Calculated properties

Q: What does GGA-PBEsol give for BaMg2Cu2 (I4/mmm)?
A: The volume per atom is 22.7 Å³/atom.